{"compound": "hydroxyl-bearing (111) face of Y2O3 (bixbyite structure) with 3.1 OH per nm² in bridging sites", "system": "band of the umbrella of CH3 bonded to Si (3 modes per cell) at the reacting site after the step O-H* + SiMe3(NMe2) → O-SiMe3* + HNMe2, computational cell 1.9 nm² in area", "method": "rev-vdW-DF2", "remark": "not checked against measurements; the product may have lower forms", "surface-normal component of the infrared intensity per cell [km/mol]": 19}
{"compound": "encounter complex in the gas-phase silyl-transfer reaction between CuI and SiHCl3 yielding Cu(SiCl3) and HI", "system": "singlet spin state", "method": "r2SCAN-D4//ωB97X-D3(BJ)", "remark": "not checked against measurements", "enthalpy change from the free reactants at 298 K [kJ mol⁻¹]": -88.7}
{"compound": "amorphous HfO2 on amorphous In3GaZn2O8", "system": "O vacancy with added 2 H (charge +2; 0.4 Å into the amorphous In3GaZn2O8 from the interface; nearest its centre are H at 1.3 Å, O at 1.8 Å and Ga at 1.9 Å) in a stack", "method": "PBEsol on HSE06 geometries", "remark": "atoms' shifts narrowly missed their lab check; one small model of the interface", "defect-induced initial-state O 1s CLS of a single atom at 3.0 Å from the centre of the defect [eV]": 0.37, "defect-induced initial-state Hf 4f CLS of a single atom at 3.1 Å from the centre of the defect [eV]": 0.47, "defect-induced initial-state O 1s CLS of a single atom at 3.1 Å from the centre of the defect [eV]": 0.42, "defect-induced initial-state In 3d CLS of a single atom at 3.2 Å from the centre of the defect [eV]": 0.40, "defect-induced initial-state O 1s CLS of a single atom at 3.3 Å from the centre of the defect [eV]": 1.50, "defect-induced initial-state O 1s CLS of a single atom at 3.5 Å from the centre of the defect [eV]": 0.41}
{"compound": "IGZO", "space_group": "P2/m, #10", "system": "Tc substituting for Ga, Ga and Zn ordered in rows, charge +1, spin 3/2, about Cs symmetry, nucleus: Ga with 4 O at 1.88 to 1.91 Å, 3.2 Å from the atom with the most spin", "method": "HSE06 hybrid DFT", "remark": "the isotropic part lacks core polarization", "smallest-magnitude principal value of the ⁶⁹Ga hyperfine tensor [MHz]": 30.1, "⁶⁹Ga A-tensor eigenvalue of intermediate magnitude [MHz]": 30.3, "gallium-69 hyperfine parameter along the principal axis of strongest coupling [MHz]": 34.6}
{"compound": "niobium mononitride", "space_group": "P-6m2, #187", "system": "Cd at an interstitial site", "method": "optB86b-vdW on r2SCAN geometries", "remark": "not checked against measurements; a structure wasn't relaxed in its final electronic state; a lower, disordered structure isn't counted; it pushes an atom of Nb off its site", "Cd defect formation energy (reference: elemental bulk Cd) [eV]": 13.74}
{"compound": "amorphous Ga-Zn oxide (Ga:Zn = 1:2)", "system": "O atom (neighbours Zn at 1.82 Å (which has 3 O), Ga at 1.87 Å (4 O), Zn at 1.97 Å (4 O); 3.85 Å from the defect) at an O vacancy with one H 2.1 Å away (charge +1; as H on metal; the missing O was bonded to 3 Ga; the metals nearest to the vacant site are Ga at 1.9 Å, Ga at 2.2 Å, Ga at 2.4 Å, Zn at 2.6 Å and Zn at 2.7 Å)", "method": "LAK ΔSCF on r2SCAN geometries", "remark": "not checked against measurements; a learned potential made the glass; without the cell's charged background, about 0.2 eV higher per unit of positive charge", "O 1s BE shift vs. mean O BE of the defect-free film [eV]": 0.37}
{"compound": "a-Ga-Zn-O (cation ratio Ga:Zn = 5:1)", "system": "O atom (neighbours Ga at 1.89 Å (which has 4 O), Ga at 1.91 Å (5 O), Ga at 2.05 Å (5 O); 2.55 Å from the defect) at an O vacancy (charge +2; the missing O was bonded to 3 Ga and 1 Zn; nearest metals Ga at 1.9 Å, Ga at 2.3 Å, Zn at 2.5 Å, Ga at 2.8 Å and Ga at 3.0 Å), broadening of 1 eV, energy axis shifted so the ZnO peak matches experiment", "method": "r2SCAN with a full core hole", "remark": "not checked against measurements; a learned potential made the glass; includes a lasting rearrangement of the glass", "O K-edge XAS peak cross-section (1st of 3 peaks) [Mb]": 1.64, "maximum cross-section σ_max of O K-edge absorption peak 2 of 3 [Mb]": 0.83, "peak absorption cross section σ_peak at the oxygen K edge (3rd peak out of 3) [Mb]": 0.53}
{"compound": "zinc-blende gallium(III) phosphide", "space_group": "F-43m, #216", "system": "Pt substituting for Ga, charge +1, spin 1, about Cs symmetry, nucleus: P with 4 Ga at 2.36 to 2.37 Å, 5.93 Å from the atom with the most spin, mean of 3 alike", "method": "r2SCAN on HSE06 geometries", "remark": "the ground state is unsure; the isotropic part lacks core polarization", "isotropic ³¹P hyperfine coupling constant [MHz]": 24.2, "axial hyperfine parameter b of phosphorus-31 (with A∥ = a + 2b) [MHz]": 4.84}
{"compound": "an Al vacancy near the interface of SiO2 on the polar faces of Al0.25Ga0.75N", "system": "3.9 Å into the Al0.25Ga0.75N from interface 2, the N face, (000-1), of Al0.25Ga0.75N against SiO2, at a site bonded to 4 N", "method": "HISS", "remark": "one site in one model; a metastable level in HSE06; the defect moves or rebonds away from this site; not converged with the cell's size; the same calculation in HSE06 missed its lab check", "+3/+2 trap level above the Al0.25Ga0.75N valence band edge [eV]": 1.52}
{"compound": "a-In-Zn-O (cation ratio In:Zn = 2:1)", "system": "O atom (neighbours Zn at 1.92 Å (which has 5 O), Zn at 1.94 Å (4 O), In at 2.15 Å (4 O); 3.05 Å from the defect) at an O vacancy holding one H (charge +1; as H on metal; the missing O was bonded to 3 In; nearest metals In at 1.7 Å, In at 2.0 Å, In at 3.3 Å, Zn at 3.5 Å and In at 3.6 Å)", "method": "LAK ΔSCF on r2SCAN geometries", "remark": "not checked against measurements; a learned potential made the glass; includes a lasting rearrangement of the glass; without the cell's charged background, about 0.2 eV higher per unit of positive charge", "O 1s BE shift vs. mean O BE of the defect-free film [eV]": -0.54}
{"compound": "(010) β-Ga2O3 hydroxylated to 5.8 bridging and 5.8 terminal OH/nm²", "system": "C atom (in C8H24N4Ta; bonded to 3 H and N; one of 8 alike) of the adsorbed product of the step O-H* + Ta(NMe2)5 → O-Ta(NMe2)4* + HNMe2, adsorption density 0.73 nm⁻²", "method": "r2SCAN on r2SCAN+rVV10 geometries", "remark": "the product may have lower forms", "ground-state Bader charge of C [e]": 0.37, "Bader charge on core-ionised C, counting the hole's positive charge [e]": -0.73, "extra electrons in the adsorbate's Bader volumes with the core hole relative to the ground state (overestimate of charge transfer)": 0.11, "spread of the C 1s initial-state shifts across like atoms (highest minus lowest) [eV]": 0.32}
{"compound": "silicon carbide", "space_group": "F-43m, #216", "system": "mode I cleavage on (100), separation between atomic layers spaced 1.09 Å, Si and C exposed on the two fracture faces respectively, in-plane cell 4.35 × 4.35 Å with reconstruction", "method": "r2SCAN meta-GGA", "remark": "not checked against measurements; may depend on the slab's thickness", "Griffith work of fracture after relaxation (both fracture surfaces together, lowest-energy structure identified by r2SCAN) [J m⁻²]": 6.98}
{"compound": "entrance-channel complex of the gas-phase TiH3Cl + AlH3 → TiH4 + AlH2Cl exchange reaction", "system": "singlet spin state", "method": "PW6B95-D3(BJ)//ωB97X-D3(BJ)", "remark": "not checked against measurements", "enthalpy change from the free reactants at 298 K [kJ mol⁻¹]": -190.7}
{"compound": "amorphous In-Ga-Zn oxide (In:Ga:Zn = 10:1:1)", "system": "In atom (bonded to 5 O; 3.95 Å from the defect) (the lower in shift of 2 such) at an O vacancy (charge +2; the missing O was bonded to 4 In; nearest metals In at 2.1 Å, In at 2.4 Å, In at 2.4 Å, In at 2.7 Å and In at 3.6 Å)", "method": "r2SCAN meta-GGA", "remark": "not checked against measurements; a learned potential made the glass; without the cell's charged background, about 0.2 eV higher per unit of positive charge; with the core hole its sign may differ", "initial-state ΔBE(In 1s) vs. the In mean in the defect-free film [eV]": -0.30, "In 1s binding energy shift in the initial-state approximation, relative to the same atom without the defect [eV]": 0.01}
{"compound": "disilicon dinitride oxide", "space_group": "Cmc21, #36", "system": "P substituting for Si, spin state with total moment 1 μB for defect charge 0 and 0 μB for defect charge -1", "method": "r2SCAN meta-GGA", "remark": "one charge is never the lowest (negative U); it has rearranged away from the named sites", "ΔQ (0/-1) [amu^½ Å]": 7.01, "ΔR_max between charge states 0 and -1 [angstrom]": 1.04}
{"compound": "amorphous ZrF4 model", "system": "reaction Zr* + 4 F* + 4 Ga(NMe2)3(g) → Zr vacancy + Zr(NMe2)4(g) + 4 GaF(NMe2)2(g) at a top Zr atom (originally bonded to 6 F), periodic surface cell, 1.39 nm² in area", "method": "HSE06-D3(BJ)//r2SCAN+rVV10", "remark": "r2SCAN+rVV10 missed its lab check on which materials etch; one site of one small amorphous model", "overall reaction energy per atom removed [eV]": 4.63}